DFT results

[PBEsol+D3(BJ)] magnesium cadmium telluride MgCd₆Te₇ (Cm), Sb atom occupying a Cd lattice site (site 3 of 3), substitution level 1/12 (remark: doubtful: it includes the strain energy of another functional's geometry): substitution energy E_sub = 2.04 eV
[PBEsol] strontium copper oxide Sr₂Cu₃O₅ (Cmmm), Ca atom occupying a Sr lattice site, substitution level 1/8: substitution energy E_sub = -0.09 eV
[PET-OMat-S (machine-learned potential)] strontium platinum hydride SrPtH₄ (Immm), Ag atom occupying a Pt lattice site, substitution level 1/6: substitution energy E_sub = 2.82 eV
[r2SCAN] cobalt silicide Co₅Si₃ (P6₃/mcm), Fe atom occupying a Co lattice site (8-fold site), substitution level 1/20 (remark: doubtful: the cells may be in different spin or electronic states, so their differences needn't come from the stated change): substitution energy E_sub = -0.06 eV
[HSE06] gamma2-Mn₅Al₈, Sb atom occupying an Al lattice site (next to 7 Al and 5 Mn), substitution level 1/16 (remark: doubtful: it includes the strain energy of another functional's geometry): substitution energy E_sub = 0.47 eV
[PBEsol] In₇AlAs₅Sb₃ (Pm), Si atom occupying an As lattice site (site 1 of 5), substitution level 1/10 (remark: doubtful: it includes the strain energy of another functional's geometry): substitution energy E_sub = 1.31 eV
[LDA] indium mercury telluride In₂HgTe₂ (P1̄), Cd atom occupying an In lattice site (next to 2 Hg and 4 Te), substitution level 1/12 (remark: doubtful: it includes the strain energy of another functional's geometry): substitution energy E_sub = 0.31 eV
[optB88-vdW] wurtz-stannite AgCd₂GaS₄, Co atom occupying a Ga lattice site, substitution level 1/4 (remark: doubtful: it includes the strain energy of another functional's geometry): substitution energy E_sub = 2.08 eV
[PBEsol] Ti6CuAl5 (Cmmm), Mo substituting for Ti (next to 6 Al, 2 Cu and 4 Ti), 1 in 18: substitution energy E_sub = 0.26 eV
[HSE06] intermetallic Pd₃Bi (Pmma), Si atom occupying a Bi lattice site (site 2 of 2), substitution level 1/8: substitution energy E_sub = -0.17 eV
[SG4] intermetallic MgYSc₄ (P4/mmm), La atom occupying an Y lattice site, substitution level 1/4 (remark: doubtful: it includes the strain energy of another functional's geometry): substitution energy E_sub = 0.05 eV
[HSE06] okayamalite (Ca₂B₂SiO₇), Cl atom occupying an O lattice site (next to 2 B), substitution level 1/28 (remark: doubtful: it includes the strain energy of another functional's geometry): substitution energy E_sub = 9.26 eV
[PET-OMat-S (machine-learned potential)] Fe11Si5 (Pm-3m), Pt substituting for Fe (next to 3 Fe and 5 Si), 1 in 22: substitution energy E_sub = 0.29 eV
[r2SCAN] La8SnBi4Te3 (R-3m), In substituting for Bi (site 1 of 2), 1 in 8: substitution energy E_sub = 1.77 eV
[r2SCAN] Cd₅ZnS₂Se₄ (Cm), Sb atom occupying a Se lattice site (site 3 of 4), substitution level 1/12: substitution energy E_sub = 2.62 eV
[r²SCAN+rVV10] tetragonal lead titanium oxide, Sb atom occupying a Pb lattice site, substitution level 1/8 (remark: doubtful): substitution energy E_sub = 1.46 eV